Calculated properties

Formula, Symmetry, Functional, Result
AgHfNTi2, P4/mmm, r2SCAN, quadrupole coupling size (N) 0.263 MHz; highest NQR line (N) 0.197 MHz
Sc2ZnIn, P4/mmm, r2SCAN, quadrupole coupling size (Zn) 7.87 MHz; highest NQR line (Zn) 2.36 MHz; field gradient Vzz (In) -5.00 ×10²¹ V/m²; field gradient's asymmetry (In) 0.00; quadrupole coupling size (In) 93.3 MHz; highest NQR line (In) 15.5 MHz